DFT results

When a vacancy–magnesium defect pair (V_O–Mg_In) in bixbyite indium oxide (Ia3̄, no. 206) (on the In site with 6 O neighbours at a mean 2.19 Å, net spin 1 μB at charge +2 and 0 μB at charge +1, in a metastable form at charge +1) is calculated with HISS (remark: from an extrapolated curve; such values missed their lab check), the relaxation energy (charge +2, from the geometry of charge +1) is 1.23 eV and the Huang Rhys factor (charge +2, from the geometry of charge +1) is 38.
When an O atom (bonded to 1 In and 3 Zn; 2.85 Å from the defect) at an O vacancy holding two H (charge 0; as two H on metals; the missing O was bonded to 1 In and 3 Zn; nearest metals Zn at 1.8 Å, In at 1.8 Å, Zn at 2.2 Å, Zn at 2.7 Å and In at 3.2 Å) in a-In-Zn-O (cation ratio In:Zn = 1:2) is calculated with r2SCAN meta-GGA (remark: not checked against measurements; a learned potential made the glass; with the core hole its sign may differ), the initial-state O 1s binding-energy shift (relative to its element's mean in the defect-free film) is -0.22 eV and the initial-state O 1s binding-energy shift (relative to the same atom without the defect) is -0.13 eV.
When an ordered monolayer of the thiol C4H10S (R-SH → RS* + ½ H2, R = butyl) on bare CoSi2(111), ending in a Si-Co-Si trilayer is calculated with optB88-vdW on rev-vdW-DF2 geometries (remark: not checked against measurements; a small difference, which magnifies errors), the reaction energy per added molecule (on going from 3.28 to 4.10 per nm², negative if favourable) is -1.2 eV and the reaction energy per added molecule (on going from 4.10 to 5.47 per nm², negative if favourable) is 0.0 eV.
When a Zn atom (bonded to 4 O; 3.35 Å from the defect) at an O vacancy holding one H (charge -1; as H on metal; the missing O was bonded to 2 Ga and 1 Zn; nearest metals Zn at 1.8 Å, Ga at 1.9 Å, Ga at 2.1 Å, Zn at 2.7 Å and Ga at 3.4 Å) in a-Ga-Zn-O (cation ratio Ga:Zn = 1:2) is calculated with LAK on r²SCAN geometries (remark: such values missed their lab check; a learned potential made the glass; metals trap two of the electrons, and in HSE06 such forms are almost never as stable as charge +1), the quadrupole coupling C_Q of ⁶⁷Zn is -15.5 MHz.
When substitutional iridium on the hafnium site (Ir_Hf) in monoclinic hafnium oxide (P2₁/c, no. 14) (charge -2, spin 1/2, about C1 symmetry, nucleus: O with 1 Ir at 1.93 Å and 2 Hf at 2.01 to 2.12 Å, 1.93 Å from the atom with the most spin) is calculated with PBEsol on HSE06 geometries (remark: this charge is never the stable one), the isotropic ¹⁷O hyperfine coupling a is -0.91 MHz, the axial ¹⁷O hyperfine coupling b (A∥ = a + 2b) is -18.1 MHz, the quadrupole coupling eQVzz/h of ¹⁷O is -3.30 MHz and the net spin on the atom (in its Voronoi cell) is 0.120 electrons.
When BCl₃ on Si-H-terminated α-cristobalite SiO₂(101) (4.9 Si-H per nm²) (coverage 0.61 per nm², intact) is calculated with ωB97M-V//r²SCAN+rVV10 (remark: not checked against measurements), the adsorption energy (negative if bound) is -0.36 eV.
When the reaction Ni(Me-amd)2* → Ni(CH3NC(CH3)NCH2)(Me-amd)* + H* on Ni/Si-terminated NiSi(010) (axes b < a < c) (Me-amd: N,N'-dimethylacetamidinate) is calculated with r²SCAN+rVV10//rev-vdW-DF2 (remark: the same calculation in rev-vdW-DF2 missed its lab check; the surface itself rearranges; the barrier may be too low, as DFT didn't follow the whole path), the activation barrier from the adsorbed reactant is 1.19 eV and the energy of the transition state relative to the gas-phase reactant is -4.33 eV.
We ran r²SCAN+rVV10 on magnesium- and zirconium-codoped wurtzite AlN, with 16.7% and 16.7% of cation sites occupied, respectively ((0001) film at +1% biaxial strain, one quasi-random Al32Mg8Zr8N48 cell, uniform polarization reversal through the layered hexagonal structure) (remark: not checked against measurements) and found that its switching barrier is 194.9 meV per formula unit, its energy of the reversed state relative to the start, with the dopants left in place is -6.1 meV per formula unit and its spontaneous polarization (half the charge switched along c) is 108.5 μC/cm².
We ran RPBE ΔSCF on r²SCAN+rVV10 geometries on a surface Pd atom (bonded to 9 Pd, and to Cl of the adsorbate; 0.1 Å above the adsorbate-free surface's top heavy atom; one of 3 alike) beside intact adsorbed HfCl4 on clean (111) surface of palladium (coverage 0.95 per nm²) (remark: its lab check passed, but had no case like this) and found that its core-level Pd 3d5/2 binding energy (from the Fermi level, calibrated to one measured line) is 335.11 eV and its core-level Pd 3d5/2 binding-energy shift (relative to the substrate's own line) is 0.03 eV.
We ran r²SCAN+rVV10 on polar o-ZrO₂ with 6.25% of the cations replaced by Ca and 3.12% of the O sites left vacant as compensation (clamped to the polar phase's (001) plane at 0% biaxial strain, in its own lowest orientation, one quasi-random Zr30Ca2O62 cell) (remark: not checked against measurements; the best-oriented polar phase is strongly distorted) and found that its shortest edge of the pseudocubic cell is 5.091 Å, its middle edge of the pseudocubic cell is 5.136 Å and its longest edge of the pseudocubic cell is 5.221 Å.
We ran HSE06 ΔSCF on a Hf atom (bonded to 2 H at 1.88 to 1.92 Å and 5 O at 2.01 to 2.33 Å; bonded to the added H; 1.4 Å into the amorphous HfO2 from the interface) at an O vacancy with added 2 H (charge -2; 1.1 Å into the amorphous HfO2 from the interface) in a stack of amorphous HfO₂ film on amorphous SiO₂ (remark: atoms' shifts narrowly missed their lab check; one small model of the interface; the frozen core made Hf's shifts 21% too large in test molecules) and found that its core-level Hf 4f binding-energy shift (relative to the same atom without the defect) is -1.54 eV.
We ran r²SCAN on HSE06 geometries on substitutional scandium on the aluminum site (Sc_Al) in alpha-alumina (R3̄c, no. 167) (charge -1, spin 1/2, about C1 symmetry, nucleus: Al with 6 O at 1.84 to 2.00 Å, 2.85 Å from the atom with the most spin) (remark: the isotropic part lacks core polarization) and found that its isotropic ²⁷Al hyperfine coupling a is 15.0 MHz and its axial ²⁷Al hyperfine coupling b (A∥ = a + 2b) is 0.51 MHz.
When an O atom (bonded to 2 Ga and 1 Zn; 2.91 Å from the defect) at an O vacancy (charge 0; the missing O was bonded to 2 Ga and 1 Zn; nearest metals Zn at 1.5 Å, Ga at 1.6 Å, Ga at 2.5 Å, Zn at 3.0 Å and Ga at 3.3 Å) in a-Ga-Zn-O (cation ratio Ga:Zn = 1:1) is calculated with HSE06 on r²SCAN geometries (remark: such values missed their lab check; a learned potential made the glass), the quadrupole coupling C_Q of ¹⁷O is 4.65 MHz.
When a polar Pca2_1 Hf₀.₅Zr₀.₅O₂(001) slab between the (110) faces of two molybdenum electrodes shorted together (8 cation planes thick, ordered alloy, bcc Mo strained to fit the film, single domain, polarization counted from cubic fluorite, with Ge in place of all the outermost cations at its top interface, polarized toward the top interface, at the interface that the polarization points away from) is calculated with r²SCAN+rVV10 (remark: not checked against measurements; an interface reacted), the areal density of contacts from the film's Zr to the electrode's Mo is 13.9 per nm², the shortest length of contacts from the film's Zr to the electrode's Mo is 2.94 Å and the mean length of contacts from the film's Zr to the electrode's Mo is 3.39 Å.
When an O atom (bonded to 2 Ga and 1 Zn; 3.44 Å from the defect) at an O vacancy (charge 0; the missing O was bonded to 2 In, 1 Ga and 1 Zn; nearest metals In at 1.8 Å, Zn at 1.9 Å, In at 2.3 Å, Zn at 3.2 Å and Ga at 3.2 Å) in non-crystalline In–Ga–Zn oxide with [In]:[Ga]:[Zn] = 1:3:2 is calculated with LAK on r²SCAN geometries (remark: such values missed their lab check; a learned potential made the glass; includes a lasting rearrangement of the glass; the sign means little, as η is near 1), the quadrupole coupling C_Q of ¹⁷O is -2.12 MHz.
We ran r2SCAN meta-GGA on a Ga atom (bonded to 4 O; 3.33 Å from the defect) at interstitial H (charge -1; as H on metal; nearest metals Zn at 1.6 Å, Ga at 1.8 Å, Zn at 2.9 Å, Ga at 3.0 Å and Ga at 3.3 Å) in non-crystalline In–Ga–Zn oxide with [In]:[Ga]:[Zn] = 1:1:2 (remark: such values missed their lab check; a learned potential made the glass; usually not the lowest form at this charge; includes a lasting rearrangement of the glass) and found that its quadrupole coupling C_Q of ⁷¹Ga is -23.8 MHz and its field-gradient asymmetry η is 0.51.